Computed values

Calculations on Ta on Sn's site next to Zn on Sn's site in rutile SnO2 (P42/mnm) (charge 0, spin 1/2, about Cs symmetry, nucleus: Sn with 6 O at 2.00 to 2.17 Å, 2.17 Å from the atom with the most spin) with PBEsol on HSE06 geometries (remark: the isotropic part lacks core polarization) yield an isotropic ¹¹⁹Sn hyperfine coupling constant A$_{iso}$ of 156 MHz and an anisotropic ¹¹⁹Sn hyperfine coupling constant b (A∥ = a + 2b) of 4.21 MHz.